## K2PtTe2 (space group Immm)
r²SCAN+rVV10 shifted to the HSE06 gap results
calculated E$_{onset}$ − E$_g$: 0.95 eV
direct absorption edge (α = 10 μm⁻¹): 2.55 eV
α$_{direct}$ at λ = 589 nm: 0.00 per μm
η$_{max}$ of an ideal 0.5 μm thick solar cell (direct transitions only): 8.5 %

## Br$_2$CuFeI$_2$ (space group P1)
r²SCAN+U+rVV10 results
net magnetization: 0.00 μ_B/atom

## GaScSn$_2$ (space group P4/mmm)
r2SCAN results
unscreened Drude plasma frequency ħω_p: 6.44 eV
lowest principal unscreened plasma frequency: 5.46 eV
lowest bulk plasmon energy: 14.03 eV
−Re(ε)/Im(ε) at a wavelength of 633 nm: 0.70
solar absorptance of an opaque sample: 26 %
T$_{vis}$ of a 10 nm film: 16 %

## BiSc$_6$Te$_5$ (space group C2/m)
r²SCAN+rVV10 results
V$_{zz}$ at the Bi nucleus: 0.91 ×10²¹ V/m²
bismuth electric field gradient (EFG) asymmetry parameter: 0.07
absolute value of the nuclear quadrupole coupling constant of bismuth: 9.24 MHz
frequency of the uppermost Bi NQR line: 1.54 MHz